DFT results

Q: What does r2SCAN meta-GGA give for a H–Mg defect pair (H_{i}–Mg_{Ga}) in gallium(III) arsenide (q = 0) (remark: such values missed their lab check; one k-point can split like atoms by about 0.3 eV)?
A: The As 3d initial-state CLS (binding-energy scale, perfect-crystal reference) of one atom at a distance of 2.4 Å from the defect centre is 0.52 eV, the As 3d initial-state CLS (binding-energy scale, perfect-crystal reference) of one atom at a distance of 2.6 Å from the defect centre is -0.45 eV, the mean initial-state As 3d binding energy shift of 2 atoms at 2.9 Å from the defect centre, relative to the pristine crystal is -0.49 eV, the mean initial-state As 3d binding energy shift of 2 atoms at 4.4 Å from the defect centre, relative to the pristine crystal is 0.05 eV and the As 3d initial-state CLS (binding-energy scale, perfect-crystal reference) of one atom at a distance of 5.8 Å from the defect centre is 0.08 eV.